| Formula | Symmetry | Functional | Computed minimum direct band gap [eV] |
|---|---|---|---|
| Mg3 S1 Se5 Zn3 | Cm | PBE | 1.615 |
| Al1 Ga1 N6 Sc4 | C2/m | PBEsol0 | 3.367 |
| Hf3ZrO8 | Pmm2 | PBE | 4.489 |
| Mo2S3Te | P3m1 | B3LYP | 1.766 |